[r2SCAN+rVV10] BiBa4AsO in Cmcm: average Bader volume of Ba = 29.4 Å^3, average Bader volume of Bi = 58.8 Å^3, average Bader volume of As = 50.7 Å^3, average Bader volume of O = 16.7 Å^3
[r²SCAN] Ru5Zr2SiB2 in P4/mbm (remark: metallic, and in good metals electrons carry most of the heat): B/G = 1.93, longitudinal elastic wave velocity (v_l) = 6.86 km s⁻¹, shear-wave speed c_s = 3.80 km s⁻¹, mean sound velocity v_m = 4.24 km s⁻¹, Debye temperature = 536 K, glass limit of κ_lat = 1.5 W m-1 K-1
[r2SCAN shifted to the HSE06 gap] Ga2ZnSe2S2 in P1: refractive index extrapolated to infinite wavelength = 2.46, ε_inf = 6.03, real refractive index (589 nm) = 2.60, birefringence in the long-wavelength limit = 0.028, birefringence value (Δn) at λ = 589 nm = 0.041, Abbe number = 13
[r2SCAN+rVV10] Mg2ZnBi2 in Ibam: elastic stiffness C11 = 64.7 GPa, elastic stiffness C12 = 24.9 GPa, elastic stiffness C13 = 36.9 GPa, elastic stiffness C22 = 64.8 GPa, elastic stiffness C23 = 46.3 GPa, elastic stiffness C33 = 62.9 GPa
[r²SCAN] NbGd2KO6 in C2/m: conduction-band effective mass = 5.10 m_e
[r2SCAN+rVV10] C13H17BrCl2N2OPtS in P-1: Bader partial charge averaged over Br sites = -0.09 e, Bader partial charge averaged over Cl sites = -0.57 e
[r²SCAN] body-centered cubic Ta: 5d-projected electron count per Ta site in the occupied bands = 4.0, centre of gravity of the occupied Ta 5d states with respect to the Fermi energy = -1.70 eV
[r²SCAN] Al3Cu2Hf2 in Cmcm: ΔH_f = -0.34 eV atom⁻¹
[r²SCAN] Ni2LaGeP in P4/nmm: average interband ε₂ between 800 and 2500 nm = 24
[r2SCAN+U+rVV10] PdMnCl6 in P-31m: shortest Pd–Cl bond length = 2.34 Å, shortest Mn–Cl bond length = 2.52 Å
[r2SCAN shifted to the HSE06 gap] NaNpO5C in Pmn2_1: RI at 589 nm (along a) = 1.66, real part of the refractive index for E ∥ b at 589 nm = 1.62, refractive index at 589 nm for light polarized along c = 1.79
[r2SCAN+rVV10] C14H12CuN2O8S2 in P-1: E_above_hull = 260 meV per atom, atomisation energy per atom = 4.97 eV atom⁻¹, theoretical density = 2.04 g/cc
[r2SCAN+rVV10] Bi3SrO4Cl3 in I4mm: conduction-band effective mass parallel to the ab plane = 0.27 m_e, conduction-band effective mass along c = 2.1 m_e
[r²SCAN] PtMnMgO6 in P-31c: elastic stiffness C11 = 356 GPa, elastic stiffness C12 = 123 GPa, elastic stiffness C13 = 149 GPa, elastic stiffness C33 = 272 GPa, elastic stiffness C44 = 125 GPa, elastic stiffness C15 = -26.6 GPa
[r²SCAN] Ni2RhIr3 in C2/c: Bader partial charge averaged over Ni sites = 0.26 e, Bader partial charge averaged over Rh sites = 0.00 e, Bader partial charge averaged over Ir sites = -0.17 e
[r²SCAN] AlGa2Pd5 in Pbam: volume-normalised absorption cross-section of a small spherical particle in water over 400–700 nm = 21 μm²/μm³, volume-normalised absorption cross-section of a small spherical particle in water over 700–1350 nm = 4.2 μm²/μm³